First-principles data

r2SCAN + SOC gives cubic zinc manganese selenide (ZnMn2Se4) (Fd-3m) a μ_orb of Mn (spins ∥ a) of 0.015 μB and a μ_orb of Se (spins ∥ a) of 0.009 μB. r2SCAN gives rhombohedral lithium scandium hafnium selenide (Li3Sc3HfSe8) (R-3m) a NN Hf–Se separation of 2.68 Å, a NN Sc–Se separation of 2.71 Å and a NN Li–Se separation of 2.78 Å. r2SCAN predicts that SrIrPdGaSn (P4/nmm) has a mean Bader effective charge QB of Sr of 1.43 e, a mean Bader effective charge QB of Ir of -1.48 e, a mean Bader effective charge QB of Pd of -0.74 e, a mean Bader effective charge QB of Ga of 0.27 e and a mean Bader effective charge QB of Sn of 0.52 e. r2SCAN gives hexagonal BaGa2Sn3 intermetallic (P6/mmm) a NN Ga–Sn separation of 2.99 Å and a NN Ba–Ga separation of 3.74 Å. r2SCAN+rVV10 gives orthorhombic Rb5SbO4Br2 (Amm2) a ΔE_hull of 67 meV/atom, a cohesive energy Ec of 3.53 eV atom⁻¹, a mass per unit volume of 4.00 g/cc and a spin-orbit-corrected formation energy per atom of -1.753 eV atom⁻¹. r2SCAN shifted to the HSE06 gap + SOC gives monoclinic CaN2I2 (C2/m) a threshold energy for direct absorption of 1 per micrometer of 5.29 eV, a computed blueshift of the absorption onset from the bandgap of 0.74 eV, a threshold energy for direct absorption of 10 per micrometer of 5.33 eV, an α at 589 nm (direct transitions only) of 0.00 per μm and a theoretical maximum power conversion efficiency of a 0.5 μm thick solar cell from direct absorption of 0.0 %. r2SCAN gives rhombohedral magnesium titanium fluoride (MgTiF6) (R-3) a bulk modulus of 17 GPa. r2SCAN+U predicts that monoclinic W4O24P5 (Cc) has a computed Eg of 1.5 eV.